Q: What does r²SCAN+U give for SrCaTiNbO6 (space group F-43m, no. 216)?
A: The E_form is -3.28 eV per atom.

Task: estimate the DFT (r2SCAN) result for the Ba-Cu-Sn compound BaCuSn4 (space group Cmcm, no. 63).
Answer: E_form -0.25 eV per atom

Q: What does DFT (r2SCAN) give for Cs2HPO4·2H2O (space group P21/c, no. 14)?
A: The formation energy relative to the convex hull is 0.0 meV atom⁻¹, the cohesive energy (E_coh) is 4.11 eV per atom and the mass density is 3.47 g/cm^3.

Task: estimate the hybrid DFT (HSE06) result for Sr2FeGe2O7 (space group P21212, no. 18).
Answer: calculated band gap Eg 2.02 eV

Q: What does r²SCAN+rVV10 give for RbOsOBr4 (space group C2/m, no. 12)?
A: The formation energy relative to the convex hull is 30 meV atom⁻¹, the cohesive energy (E_coh) is 3.52 eV per atom and the mass density is 5.56 g/cm^3.

Q: What does hybrid DFT (HSE06) give for Ca6La2Mn7CrO24 (space group P-1)?
A: The calculated band gap in one spin channel is 2.86 eV.

Task: estimate the r²SCAN+rVV10 result for Rb2PbGeBr6 (space group P21/c, no. 14).
Answer: Vzz(Rb) -1.29 ×10²¹ V/m², Rb-site field-gradient asymmetry parameter 0.29, absolute value of the nuclear quadrupole coupling constant of rubidium 4.17 MHz, position of the highest-frequency peak in the rubidium NQR spectrum 2.11 MHz, Vzz(Pb) 2.15 ×10²¹ V/m² and Pb-site field-gradient asymmetry parameter 0.27

Task: estimate the r²SCAN shifted to the HSE06 gap result for Cs3AcNb2O8 (space group P-3m1).
Answer: refractive index in the long-wavelength limit 1.79, ε_inf 3.19, refractive index n (λ = 589 nm) 1.82, Δn (long-wavelength limit) 0.041, birefringence (λ = 589 nm) 0.044 and Abbe no. 41

Task: estimate the DFT (r2SCAN) result for MnPF (space group P-1, no. 2).
Answer: average spin moment per Mn atom including induced moments 4.3 μB

Task: estimate the r²SCAN+rVV10 result for MgInAs (space group R-3m).
Answer: density of states at the Fermi energy 0.17 per eV per atom

Q: What does r²SCAN+rVV10 shifted to the HSE06 gap give for lithium indium neptunium bromide (LiInNpBr6) (space group P-31c, no. 163)?
A: The calculated absorption edge offset above Eg is 0.14 eV, the direct-transition absorption onset at α = 10 × 10⁴ cm⁻¹ is 1.72 eV, the absorption coefficient at 589 nm from direct transitions is 4.1 per μm and the limiting efficiency of a 0.5-micrometre-thick solar cell based on the direct absorption spectrum is 23.7 %.

Task: estimate the r²SCAN+rVV10 result for nickel indium telluride (Ni2InTe3) (space group P-3m1, no. 164).
Answer: shear modulus 26.8 GPa, Young's modulus of elasticity 68.7 GPa, Poisson's ratio ν 0.28, mass density 7.59 g/cm^3, B 50.4 GPa and universal anisotropy index A^U 1.5

Task: estimate the DFT (r2SCAN) result for the La-Sc-Mg compound La5ScMg4 (space group P4/mmm, no. 123).
Answer: μ_Sc 0.09 μB

Q: What does r²SCAN+U give for BaMn(PO4)2 (space group P-3, no. 147)?
A: The Vzz(Ba) is 8.87 ×10²¹ V/m², the Ba-site field-gradient asymmetry parameter is 0.00, the absolute value of the nuclear quadrupole coupling constant of barium is 50.6 MHz, the position of the highest-frequency peak in the barium NQR spectrum is 25.3 MHz, the Vzz(Mn) is -0.96 ×10²¹ V/m² and the Mn-site field-gradient asymmetry parameter is 0.00.

Task: estimate the r²SCAN+rVV10 result for rubidium scandium uranium telluride (Rb3Sc2UTe6) (space group C2/m, no. 12).
Answer: average Bader volume of Rb 29.5 Å^3, average Bader volume of Sc 12.3 Å^3, average Bader volume of U 24.3 Å^3 and average Bader volume of Te 48.0 Å^3

Q: What does hybrid DFT (HSE06) give for potassium mercury fluoride (KHgF2) (space group Pm, no. 6)?
A: The calculated band gap Eg is 3.55 eV.